Calculated properties

AM05 predicts that a Hf_Sc center in Zn4NiSc [Pmma] (substitution level 1/4) has a density of states within about 0.4 eV of the Fermi energy of 0.480 states/eV per atom.
DFT-LDA predicts that Ni substituting for Pd in a sheet of FePd2O6 (1 in 8) has a density of states within about 0.4 eV of the Fermi energy of 0.425 states/eV per atom, a spin polarisation near the Fermi level of -95.51 %, a total spin moment per cell of 8 Bohr magnetons and a maximum local spin moment of 1.687 Bohr magnetons.
r2SCAN+rVV10 predicts that In3PtTi12 [P4/mmm] has a density of states within about 0.4 eV of the Fermi energy of 1.264 states/eV per atom.
BEEF-vdW gives AlNi4V [C2/m] a density of states within about 0.4 eV of the Fermi energy of 0.895 states/eV per atom.
HSEsol predicts that a P_i[0] center in CuNiSr2P2 [P-6m2] (24-atom supercell) has a density of states within about 0.4 eV of the Fermi energy of 0.180 states/eV per atom.
HSE predicts that Zn substituting for Cu in HfPt6Cu [P4/mmm] (1 in 4) has a density of states within about 0.4 eV of the Fermi energy of 0.588 states/eV per atom.
BEEF-vdW gives Zn2Pt3La2 [P2_1/m] a density of states within about 0.4 eV of the Fermi energy of 0.520 states/eV per atom.
r2SCAN+SOC gives ZrGa2Al [I-4m2] a density of states within about 0.4 eV of the Fermi energy of 0.285 states/eV per atom.